Computed values

r²SCAN, intrinsic part, bands filled at 300 K gives IrMgSb (P6$_{3}$/mmc, #194) a σ$_{SH}$ (r2SCAN) of 362 ħ/e S/cm and a r²SCAN intrinsic SHC for a spin current polarized along its flow direction of 153 ħ/e S/cm.
r²SCAN, intrinsic part, bands filled at 300 K predicts that LaAuBi2 (P4/nmm) has a σ$_{SH}$ (r2SCAN) of 370 ħ/e S/cm and a r²SCAN intrinsic SHC for a spin current polarized along its flow direction of 189 ħ/e S/cm.